DFT results

HISS predicts that the neutral cobalt vacancy in a sheet of AlCl6Co (32-atom cell) has an electron affinity of 8.03 eV.
LDA predicts that a film with its surfaces parallel to the (110) planes of AsRhTi (about 8 Å thick (on the ordered crystal's own axes), with P for the outermost As) has an electron affinity of 4.21 eV.
PBEsol predicts that Cd2Mg2STe3(010) surface [Cm, #8] (6.7 Å film) has an electron affinity of 3.61 eV.
HSE06 gives LiPbRhZr(110) surface [F-43m, #216] (13.7 Å film) an electron affinity of 3.02 eV.
HSE06 gives Pb2S3Sn(100) surface [Imm2, #44] (8.3 Å film) an electron affinity of 3.23 eV.
HSE06 gives Na2O2Sr(11-20) surface [P-3m1, #164] (5.6 Å film) an electron affinity of 1.57 eV.
r2SCAN predicts that Cs2PbS4Zn2(010) surface [C2/m, #12] (6.1 Å film) has an electron affinity of 1.09 eV.
HSE06 gives the (101) surface of TlAlPo2 [I4/mcm] (10.7 Å film) an electron affinity of 3.62 eV.
TASK predicts that CuInS3Sr(001) surface [P2_1/m, #11] (8.1 Å film) has an electron affinity of 3.29 eV.
rVV10 gives an isolated sheet of Ge2S3Se5Sn2 [Pm, #6] (2 layers) (remark: doubtful) an electron affinity of 6.05 eV.
r2SCAN predicts that a sheet of LaHI2 has an electron affinity of 3.25 eV.
LDA gives Ge3Si(001) surface [P2_1/m, #11] (13.0 Å film, hydrogen-capped) an electron affinity of 3.94 eV.
PBEsol predicts that the (001) surface of NaHF2 [Pnnm] (8.6 Å film) has an electron affinity of 1.37 eV.
PBEsol gives AlAs2Ga2P(010) surface [Imm2, #44] (4.0 Å film) an electron affinity of 3.78 eV.
HISS gives O4WZn(001) surface [P2_1/c, #14] (5.1 Å film) an electron affinity of 4.05 eV.
r2SCAN+D3(BJ)-ATM predicts that GaLiO2(110) surface [I-42d, #122] (9.5 Å film) has an electron affinity of 3.24 eV.